Simulation summary

* C4H6CuN6Na2O4 in No. 13: r2SCAN+rVV10 electric field gradient Vzz at Na 1.08 ×10²¹ V/m², asymmetry parameter of the electric field gradient at Na 0.37, Na quadrupolar coupling constant CQ (absolute value) 2.71 MHz, highest-frequency Na NQR line 1.38 MHz, electric field gradient Vzz at Cu -7.96 ×10²¹ V/m², asymmetry parameter of the electric field gradient at Cu 0.09
* Mn(SO4)(OH)·2H2O in No. 14: r2SCAN+U+rVV10 effective mass of electrons 1.90 mₑ
* Cs2NiAtO6 in No. 12: r2SCAN+U mean Bader basin volume V_Bader of Cs 36.0 Å^3, mean Bader basin volume V_Bader of Ni 8.3 Å^3, mean Bader basin volume V_Bader of At 12.1 Å^3, mean Bader basin volume V_Bader of O 16.9 Å^3
* NiPd3Si4 in P21/m: r2SCAN reflectivity (450 nm) 50 %, reflectivity (550 nm) 48 %, reflectivity (633 nm) 48 %, reflectivity (650 nm) 48 %
* Zr3Ru2IrGa3 in P-62m: r2SCAN electric field gradient Vzz at Zr 1.96 ×10²¹ V/m², asymmetry parameter of the electric field gradient at Zr 0.03, Zr quadrupolar coupling constant CQ (absolute value) 8.34 MHz, highest-frequency Zr NQR line 2.50 MHz, electric field gradient Vzz at Ru 10.6 ×10²¹ V/m², asymmetry parameter of the electric field gradient at Ru 0.00
* Hf5CoAs3 in No. 62: r2SCAN ΔHf -0.94 eV/atom
* ZnTeO4 in No. 60: r2SCAN electric field gradient Vzz at Zn -5.25 ×10²¹ V/m², asymmetry parameter of the electric field gradient at Zn 0.86, Zn quadrupolar coupling constant CQ (absolute value) 15.5 MHz, highest-frequency Zn NQR line 4.19 MHz, electric field gradient Vzz at Te -25.4 ×10²¹ V/m², asymmetry parameter of the electric field gradient at Te 0.10
* Mg3Zn2 in No. 136: r2SCAN reflectivity (450 nm) 84 %, reflectivity (550 nm) 84 %, reflectivity (633 nm) 83 %, reflectivity (650 nm) 83 %